Q: What does DFT-r2SCAN give for Ca6MgCd3Al2 in I4mm?
A: The lowest optical phonon at the zone centre (negative if imaginary) is 37.04 cm⁻¹.

Task: estimate the DFT-PBEsol result for CsRbThGeS4 in P2/m, No. 10.
Answer: lowest optical phonon at the zone centre (negative if imaginary) -80.48 cm⁻¹, mean electronic relative permittivity 6.199 and long-wavelength refractive index (mean over directions) 2.490

Q: What does SG4 give for CsBrF6 in R-3m, No. 166 (+2.25% (11-20) biaxial strain, out-of-plane dimension fixed)?
A: The lowest optical phonon at the zone centre (negative if imaginary) is -30.26 cm⁻¹.

Task: estimate the DFT-PBEsol result for Y4FeRuNi2 in I4/mmm (-0.75% biaxial strain in the (110) plane).
Answer: lowest optical phonon at the zone centre (negative if imaginary) 86.65 cm⁻¹

Q: What does PET-OMat-S+D3(BJ) (machine-learned potential) give for GaAsSe4 in P-42c, No. 112?
A: The lowest optical phonon at the zone centre (negative if imaginary) is 42.75 cm⁻¹.

Task: estimate the MACE-MPA-0+D3(BJ) (machine-learned potential) result for V2W2O11 in R-3m, No. 166.
Answer: lowest optical phonon at the zone centre (negative if imaginary) -251.7 cm⁻¹

Task: estimate the PET-OMat-S (machine-learned potential) result for ZnY3N in Pmmm, No. 47.
Answer: lowest optical phonon at the zone centre (negative if imaginary) 68.55 cm⁻¹

Q: What does SevenNet-l3i5 (machine-learned potential) give for ZrAuAg4 in P6/mmm, No. 191?
A: The lowest optical phonon at the zone centre (negative if imaginary) is 21.80 cm⁻¹.

Task: estimate the DFT-PBEsol result for TaNb2Sb3 in Imm2, No. 44 (external pressure of 1.5 GPa).
Answer: lowest optical phonon at the zone centre (negative if imaginary) 42.95 cm⁻¹

Q: What does DFT-PBEsol give for CdZn2Se3 in P31m, No. 157?
A: The lowest optical phonon at the zone centre (negative if imaginary) is 43.31 cm⁻¹, the mean lattice thermal conductivity at 300 K is 5.826 W/(m K), the lattice thermal conductivity across the c axis at 300 K is 5.667 W/(m K), the lattice thermal conductivity along the c axis at 300 K is 6.145 W/(m K) and the mean lattice thermal conductivity at 300 K with a single isotope of each element is 5.949 W/(m K).

Q: What does rVV10 give for TaSnSSe3 in P3m1, No. 156 (+4.5% [11-20]/[1-100] shear strain)?
A: The lowest optical phonon at the zone centre (negative if imaginary) is 21.68 cm⁻¹.

Q: What does PET-MAD-S 1.6 (machine-learned potential) give for LaRh2Zn3 in P6/mmm, No. 191 (uniaxial strain ∥ [1-100]: +2%)?
A: The lowest optical phonon at the zone centre (negative if imaginary) is 83.28 cm⁻¹.